First-principles data

Compound; Space group; Theory; Result
Cr₂O₇Zr; Pnnm; r2SCAN+U; "partial DOS of Cr 3d states at EF per eV and Cr atom 0.26; partial DOS of Zr 4d states at EF per eV and Zr atom 0.030; partial DOS of O 2p states at EF per eV and O atom 0.075"
BaHgF6; R-3m; DFT-HSE06; theoretical bandgap 2.46 eV
TiZn₈Zr₃; P3m1; DFT-r2SCAN; "zirconium 4d occupation number per atom 3.6; centre of gravity of the occupied Zr 4d states with respect to the Fermi energy -1.66 eV; titanium 3d occupation number per atom 3.1; centre of gravity of the occupied Ti 3d states with respect to the Fermi energy -1.15 eV; zinc 3d occupation number per atom 9.9; centre of gravity of the occupied Zn 3d states with respect to the Fermi energy -7.40 eV"
MgY₄Zn₃; Pmmm; DFT-r2SCAN; "interband contribution to ε2 at 3 eV 13; interband contribution to ε2 at 5 eV 4.6"
AgInSr₄; C2/c; DFT-r2SCAN; "average Bader volume of Sr 29.7 Å^3; average Bader volume of Ag 53.2 Å^3; average Bader volume of In 74.9 Å^3"
BaSbSr; F-43m; r2SCAN+rVV10; "ε′(633 nm) 6.9; imaginary dielectric function ε2(633 nm) 1.9"
In₂LaSnTe₄; P2/m; r2SCAN+rVV10; "average Bader volume of La 23.7 Å^3; average Bader volume of In 26.0 Å^3; average Bader volume of Sn 26.8 Å^3; average Bader volume of Te 41.0 Å^3"
C₁₈H₂₀N₄O₄; P1; DFT-HSE06; theoretical bandgap 2.94 eV
GeH₆Na₂O₆; R-3; r2SCAN+rVV10 shifted to the HSE06 gap; "direct absorption onset at α = 1 μm⁻¹ 6.29 eV; theoretical E_onset − Eg 0.02 eV; direct absorption onset at α = 10 μm⁻¹ 7.24 eV; direct-transition absorption coefficient α(589 nm) 0.00 per μm; maximum theoretical PV efficiency for a 0.5-micrometer-thick absorber (direct absorption only) 0.0 %"
Fe5Rh; Cmmm; DFT-r2SCAN; "reflectance at 450 nm 51 %; reflectance at 550 nm 56 %; reflectance at 633 nm 59 %; reflectance at 650 nm 59 %"
Sr2InSn3; Cm; DFT-r2SCAN; ρλ product along the least favorable axis 30.4 ×10⁻¹⁶ Ω m²
AlHf₆Zn₅; Immm; DFT-r2SCAN; "interband contribution to ε2 at 0.5 eV 36; interband contribution to ε2 at 0.75 eV 29; interband contribution to ε2 at 1 eV 23; interband contribution to ε2 at 1.25 eV 21; interband contribution to ε2 at 1.5 eV 26; interband contribution to ε2 at 2 eV 29"
AgAs₂Ni; P-3m1; DFT-r2SCAN; "electric field gradient Vzz at Ni -0.76 ×10²¹ V/m²; EFG asymmetry parameter η at the Ni site 0.00; absolute value of the nuclear quadrupole coupling constant of nickel 2.96 MHz; frequency of the uppermost Ni NQR line 1.48 MHz; electric field gradient Vzz at Ag -6.78 ×10²¹ V/m²; EFG asymmetry parameter η at the Ag site 0.00"
C₉H₉N₃O₂S₂; P-1; r2SCAN+rVV10; volume 10.2 A^3/atom
RbCrOsO6; P312; DFT-r2SCAN; "DOS effective mass md* of the conduction band 13 m_0; CB effective density of states at 300 K 1.2e+21 per cm³; energy separation to the next conduction band of the same spin 0.01 eV; effective mass (holes) 3.0 m_0; hole density-of-states effective mass 6.4 m_0; valence-band effective DOS at 300 K 4e+20 per cm³"
C₅NbTi₅; C2/m; DFT-r2SCAN; "interband contribution to ε2 at 3 eV 14; interband contribution to ε2 at 5 eV 10"
Cl₆Cs₂GaTi; Immm; r2SCAN+U+rVV10; "DOS effective mass md* of the conduction band 15 m_0; CB effective density of states at 300 K 1.4e+21 per cm³; energy separation to the next conduction band of the same spin 0.03 eV; effective mass (holes) 23 m_0; hole density-of-states effective mass 11 m_0; valence-band effective DOS at 300 K 8.7e+20 per cm³"
Ga₅RuSc₆; Cmmm; DFT-r2SCAN; "electric field gradient Vzz at Ru 2.40 ×10²¹ V/m²; EFG asymmetry parameter η at the Ru site 0.34; absolute value of the nuclear quadrupole coupling constant of ruthenium 26.7 MHz; frequency of the uppermost Ru NQR line 7.84 MHz"
CCrLi₂O₇P; P2₁; DFT-HSE06; maximum magnitude of the atomic-sphere moment μ(Cr) 2.46 Bohr magnetons
Al₂Au₆Ga; C2/c; DFT-r2SCAN; density of states at the Fermi level 0.29 per eV per atom
S₁₀Ta₄Ti; R3m; r2SCAN+rVV10; "modulus of rigidity (G) 29.9 GPa; modulus of elasticity 75.3 GPa; Poisson ratio 0.26; theoretical density 6.17 g/cm³; bulk modulus (K) 37.6 GPa; AU 6.4"
RuScY₂; Pnma; DFT-r2SCAN; "small-sphere absorption in water over the 400–700 nm range 14 μm²/μm³; small-sphere absorption in water over the 700–1350 nm range 5.8 μm²/μm³"
MgSe₂Zn; P-4m2; r2SCAN+rVV10; "elastic constant C11 95.7 GPa; elastic constant C12 29.2 GPa; elastic constant C13 49.5 GPa; elastic constant C33 78.5 GPa; elastic constant C44 29.5 GPa; elastic constant C66 12.2 GPa"
B₆IrY₂; Pbam; DFT-r2SCAN; mean imaginary part of the interband dielectric function from 800 to 2500 nm 19
Cu₅Pd₂Pt; I4/mmm; DFT-r2SCAN; volume 12.9 A^3/atom
BiCs₂Tl; P2₁/m; r2SCAN+rVV10; "barycentre of the filled part of the Bi 6s band referenced to the valence band edge Ev -9.81 eV; bismuth 6p occupation number per atom 4.0; barycentre of the filled part of the Bi 6p band referenced to the valence band edge Ev -0.93 eV"
BeHgTe₂; Pmc2₁; r2SCAN+rVV10; "DOS effective mass md* of the conduction band 0.49 m_0; CB effective density of states at 300 K 8.7e+18 per cm³; gap to the next-higher conduction band 0.00 eV; effective mass (holes) 0.38 m_0; hole density-of-states effective mass 0.56 m_0; valence-band effective DOS at 300 K 1.1e+19 per cm³"
Au2RhIn; P4/mmm; DFT-r2SCAN; "nearest-neighbour Au–Au distance 2.82 Å; minimum rhodium–indium bond distance d_min 2.82 Å"
AgO₆RuV; C2/c; DFT-r2SCAN; "mean net atomic charge of Ag from Bader analysis 1.13 e; mean net atomic charge of Ru from Bader analysis 2.15 e; mean net atomic charge of V from Bader analysis 2.33 e; mean net atomic charge of O from Bader analysis -0.94 e"
Ni₂ScTi₂; P4/mbm; DFT-r2SCAN; E_form -0.27 eV atom⁻¹
CH₇NO; Pbca; r2SCAN+rVV10; "minimum hydrogen–nitrogen bond distance d_min 1.02 Å; minimum hydrogen–oxygen bond distance d_min 1.02 Å; minimum carbon–hydrogen bond distance d_min 1.09 Å"
BiCs₂SbSr₂; P4mm; r2SCAN+rVV10; "electric field gradient Vzz at Sr 3.17 ×10²¹ V/m²; EFG asymmetry parameter η at the Sr site 0.42; absolute value of the nuclear quadrupole coupling constant of strontium 23.4 MHz; frequency of the uppermost Sr NQR line 3.84 MHz; electric field gradient Vzz at Bi 9.72 ×10²¹ V/m²; EFG asymmetry parameter η at the Bi site 0.00"